Calculations on BiCoIn₂Sn (P3m1) with HSE06 yield a bulk modulus B of 57 GPa.
With PET-OMat-S (machine-learned potential), we obtain for AlGa₂La₃Si₃Sr₃ (C2) a bulk modulus B of 46 GPa.
Calculations on Ba2NI (R-3m) with PET-OMAD-S (machine-learned potential) yield a bulk modulus B of 37 GPa.
Calculations on CHf₂N₂Zr (P3m1) with PBEsol yield a bulk modulus B of 263 GPa.
Calculations on CuAuSn (R-3m) with PBEsol yield a bulk modulus B of 102 GPa.
With PBEsol, we obtain for BiCl₆InK₂ (R3) a bulk modulus B of 18 GPa.
With PBEsol, we obtain for HgS₃Se₃Zn₅ (P3m1) a bulk modulus B of 68 GPa.
With PET-OMat-S (machine-learned potential), we obtain for In2AlGaB2As6 (P1) a bulk modulus B of 70 GPa.
With MACE-MPA-0 (machine-learned potential), we obtain for CHfN₂V₃ (Imm2) a bulk modulus B of 212 GPa.
Calculations on V3Au2 (I4/mmm) with PET-OMat-S (machine-learned potential) yield a bulk modulus B of 161 GPa.
Calculations on AsGe₂P₂SbZn₂ (P1) with PBEsol yield a bulk modulus B of 70 GPa.
With PBEsol, we obtain for ordered CdS₀.₇₅Te₀.₂₅ (P-4m2) a bulk modulus B of 55 GPa.